Calculated properties

At the DFT-r2SCAN level, CSn (space group P3m1, #156) (under biaxial strain of +0.8% in the (0001) plane) (remark: without LO-TO splitting) shows a highest-frequency Γ mode without LO–TO splitting of 658 cm⁻¹.

According to DFT-HSE06, BaCaS2 (space group R-3m) has a calculated direct gap E_g,dir of 3.578 eV.

At the DD-RSH-CAM level, rock-salt CdS (space group Fm-3m) shows a calculated band gap of 1.55 eV. Measurements on CdS (hexagonal (greenockite)) find a band gap of 2.42 eV (direct).

At the DFT (LDA) level, CuIn4Ni (space group P4/mmm, #123) shows a density of states N(E) averaged over approximately E_F ± 0.2 eV of 0.362 states/eV per atom.